| Formula | Space group | Case | Theory | Remark | Result |
|---|---|---|---|---|---|
| CsCdTlCl6 | P312 | biaxial ε∥ = -0.75%, (0001) plane | MACE-MPA-0 (machine-learned potential) | - | E_strain 0.406 meV atom⁻¹; average in-plane stress (tensile positive) -0.233 GPa |
| BiAsO4 | I41/a | -0.5% biaxial strain in the (110) plane | LDA | - | E_strain 0.406 meV atom⁻¹; average in-plane stress (tensile positive) -1.026 GPa |
| GeZr2S3Se3 | P3m1 | biaxial ε∥ = +1.5%, (10-10) plane | r²SCAN+rVV10 | - | E_strain 2.537 meV atom⁻¹; average in-plane stress (tensile positive) 1.121 GPa |
| CdZn3Hg2S5Se | Cm | +3.6% biaxial strain in the (001) plane | r²SCAN+SOC | - | E_strain 20.40 meV atom⁻¹; average in-plane stress (tensile positive) 3.881 GPa |
| CsRb2InBr3Cl | Pm | +1.6% biaxial strain in the (001) plane, other dimensions held | r2SCAN | - | E_strain 1.869 meV atom⁻¹; average in-plane stress (tensile positive) 0.442 GPa |
| BeZn3Te4 | P-4m2 | +2.4% biaxial (100) strain at constant perpendicular cell length | r2SCAN | - | E_strain 11.60 meV atom⁻¹; average in-plane stress (tensile positive) 2.717 GPa |
| cubic HgTe | F-43m | under uniaxial strain of -1.5% in the [110] direction | Stillinger-Weber (force field) | - | E_strain 0.974 meV atom⁻¹; uniaxial stress σ (positive in tension) -0.615 GPa |
| rock-salt InN | Fm-3m | -2.4% biaxial (110) strain at constant perpendicular cell length | GFN1-xTB (tight binding) | - | E_strain 15.40 meV atom⁻¹; average in-plane stress (tensile positive) -8.013 GPa |
| ZnS | P63mc | under uniaxial strain of -0.5% in the [1-100] direction | Stillinger-Weber (force field) | - | E_strain 0.100 meV atom⁻¹; uniaxial stress σ (positive in tension) -0.304 GPa |
| SrPbSn2O6 | R3 | -1.6% uniaxial strain along [0001] | PBEsol+D3(BJ) | - | E_strain 1.089 meV atom⁻¹; uniaxial stress σ (positive in tension) -1.327 GPa |
| ScZrTaO6 | P42nm | biaxial ε∥ = -2.4%, (001) plane | r²SCAN+rVV10 | - | E_strain 16.66 meV atom⁻¹; average in-plane stress (tensile positive) -9.407 GPa |
| MgO | Fm-3m | +1.6% uniaxial strain along [110] | r2SCAN | - | E_strain 2.356 meV atom⁻¹; uniaxial stress σ (positive in tension) 5.010 GPa |
| MgZn2S3 | P3m1 | biaxial ε∥ = +0.5%, (0001) plane | PET-OMat-S (machine-learned potential) | - | E_strain 0.419 meV atom⁻¹; average in-plane stress (tensile positive) 0.633 GPa |
| Sn3MgO4 | Amm2 | +3% shear, axes [010] and [100] | optB88-vdW | - | E_strain 4.119 meV atom⁻¹; shear stress τ 2.434 GPa |
| 4H-SiC | P63mc | +3% biaxial strain in the (10-10) plane, other dimensions held | OFR2 | - | E_strain 30.18 meV atom⁻¹; average in-plane stress (tensile positive) 15.08 GPa |
| Co2N | Pnnm | biaxial ε∥ = +1.6%, (001) plane | PET-OMAD-S (machine-learned potential) | - | E_strain 5.352 meV atom⁻¹; average in-plane stress (tensile positive) 5.992 GPa |
| ZnBiI | Cmcm | under uniaxial strain of -1.6% in the [001] direction | r²SCAN+D3(BJ) | - | E_strain 1.183 meV atom⁻¹; uniaxial stress σ (positive in tension) -0.671 GPa |
| InGa2Al2As5 | I-4m2 | under uniaxial strain of +1.5% in the [110] direction | PBEsol | - | E_strain 1.158 meV atom⁻¹; uniaxial stress σ (positive in tension) 1.058 GPa |
| CuAu-ordered InGaP2 | P-4m2 | +1% uniaxial strain along [001], other dimensions held | r2SCAN | - | E_strain 0.765 meV atom⁻¹; uniaxial stress σ (positive in tension) 1.166 GPa |
| SiGe | P4322 | +2.4% uniaxial strain along [001] | PET-OMAD-S (machine-learned potential) | - | E_strain 3.454 meV atom⁻¹; uniaxial stress σ (positive in tension) 2.209 GPa |
| 2H-BaNiO3 | P63/mmc | +3% biaxial strain in the (0001) plane | PET-OMAD-S (machine-learned potential) | - | E_strain 14.54 meV atom⁻¹; average in-plane stress (tensile positive) 5.516 GPa |
| Cd2Sn2AsSb3 | C2 | under uniaxial strain of +1.5% in the [100] direction | PBEsol | - | E_strain 0.994 meV atom⁻¹; uniaxial stress σ (positive in tension) 0.629 GPa |
| SiSn | Imm2 | uniaxial [001] strain of -4.5%, laterally clamped | PBEsol | - | E_strain 16.77 meV atom⁻¹; uniaxial stress σ (positive in tension) -4.025 GPa |
| Hg3In3As2PSe3 | Cm | biaxial ε∥ = +1.5%, (010) plane | PBEsol | - | E_strain 3.650 meV atom⁻¹; average in-plane stress (tensile positive) 1.413 GPa |
| NaRhF6 | R-3 | -2.4% biaxial strain in the (0001) plane, other dimensions held | SevenNet-0 (machine-learned potential) | doubtful: it relaxed to a cell whose proportions differ from the given one's by over 8% | E_strain 0.874 meV atom⁻¹; average in-plane stress (tensile positive) -0.310 GPa |
| Cd8S6SeTe | R3m | uniaxial [0001] strain of +2%, laterally clamped | PBEsol | - | E_strain 2.898 meV atom⁻¹; uniaxial stress σ (positive in tension) 1.760 GPa |
| Cs4ZnP2 | R-3m | -1.6% biaxial strain in the (0001) plane | PBEsol | - | E_strain 2.273 meV atom⁻¹; average in-plane stress (tensile positive) -0.574 GPa |
| Mg5ZnO6 | P-3m1 | +2.25% biaxial (0001) strain at constant perpendicular cell length | PET-OMat-S (machine-learned potential) | - | E_strain 11.37 meV atom⁻¹; average in-plane stress (tensile positive) 7.918 GPa |
| CrIr3 | Pm-3m | +2% uniaxial strain along [111] | MACE-MPA-0 (machine-learned potential) | - | E_strain 10.30 meV atom⁻¹; uniaxial stress σ (positive in tension) 11.52 GPa |
| MoRuIrO6 | P3m1 | biaxial ε∥ = +1%, (0001) plane | PET-OMat-S (machine-learned potential) | - | E_strain 2.616 meV atom⁻¹; average in-plane stress (tensile positive) 4.211 GPa |
| BSe | R-3m | biaxial ε∥ = +2%, (0001) plane | r²SCAN+rVV10 | - | E_strain 11.00 meV atom⁻¹; average in-plane stress (tensile positive) 5.282 GPa |
| chalcopyrite AgInSe2 | I-42d | +1.5% biaxial strain in the (110) plane | optPBE-vdW | - | E_strain 2.475 meV atom⁻¹; average in-plane stress (tensile positive) 0.920 GPa |